Formula  Symmetry  System  Functional  Remark  Result
orthorhombic La2PTe  #59  -  HSE03  -  K0 65 GPa
orthorhombic BaCu2Al3 intermetallic  #63  gold at the copper position (AuCu), 1 in 8  MACE-MPA-0 (machine-learned potential)  -  ΔE_sub -0.61 eV
SrRhGa3  I4mm  -  r2SCAN+SOC  doubtful: it includes the strain energy of another functional's geometry  ΔHf -0.59 eV per atom
tetragonal MgZrSn intermetallic  #129  (001) facet, 7.8 Å film  DFT-r2SCAN  -  density of states within about 0.2 eV of the Fermi energy 0.726 states/eV per atom
monoclinic TaPt7 intermetallic  #12  neutral oxygen interstitial (O_i), 32-atom cell, Ta-rich  DFT-HSE06  doubtful: it includes the strain energy of another functional's geometry  formation enthalpy 1.64 eV
SbAt3  R-3  -  rVV10  -  mh* (harmonic average over directions) 0.624 m₀; Voigt–Reuss–Hill shear modulus 7.89 GPa; Hill Young's modulus EH 20.43 GPa; elastic stiffness c11 28.88 GPa; elastic stiffness c12 10.27 GPa
monoclinic S2Sb  #12  -  r2SCAN+D4  -  calculated widest DOS gap near the Fermi level EF 1.406 eV; calculated HOMO-LUMO gap 1.406 eV
cubic iridium platinum silicide IrPtSi  #216  neutral vacant platinum site (VPt), 48-atom cell  DFT-r2SCAN  -  average outward displacement of the defect's nearest neighbors -0.137 Å; displacement d_max of the most displaced host atom 0.137 Å
1T-tantalum disulfide  -  chromium at the tantalum position (CrTa), 1 in 9  r2SCAN+rVV10  -  density of states within about 0.4 eV of the Fermi energy 0.411 states/eV per atom; spin polarization near the Fermi level -4.12 %; net spin magnetic moment per cell 2.501 μB; max. atomic spin moment ms 2.624 μB
tetragonal La2ScZn intermetallic  #99  (110) facet, 7.5 Å film  r2SCAN+SOC  doubtful: it includes the strain energy of another functional's geometry  surface formation energy 0.84 J/m^2
tetragonal Ba2GaBi5 intermetallic  #107  antimony at the bismuth position (SbBi) (12-fold site), 1 in 20  DFT-PBEsol  doubtful  density of states within about 0.4 eV of the Fermi energy 0.467 states/eV per atom
rhombohedral Ti2Ir3Sn2 intermetallic  #160  (11-20) facet, 11.0 Å film  BEEF-vdW  -  density of states within about 0.2 eV of the Fermi energy 0.427 states/eV per atom
tetragonal ScNi5Al4 intermetallic  #123  (110) facet, 4.1 Å film  LDA (VWN)  doubtful  density of states within about 0.2 eV of the Fermi energy 0.566 states/eV per atom
monoclinic sodium vanadium fluoride NaVF4  #14  chlorine at the fluorine position (Cl_F) (site 3 of 4), 1 in 32  DFT-HSE06  -  calculated HOMO-LUMO gap 3.153 eV; net spin magnetic moment per cell 16 μB; max. atomic spin moment ms 1.636 μB
tetragonal GeMn6Si  #123  -  DFT-r2SCAN  doubtful: the cells may be in different spin or electronic states, so their differences needn't come from the stated change  theoretical density 7.124 g cm⁻³; ⟨dNN⟩ 2.527 Å; average distance from Ge to its 8 nearest neighbors 2.552 Å; average distance from Si to its 8 nearest neighbors 2.518 Å
tetragonal magnesium lanthanum rhodium germanide MgLaRhGe2  #119  (100) facet, 12.5 Å film  DFT-PBEsol  -  work function 3.63 eV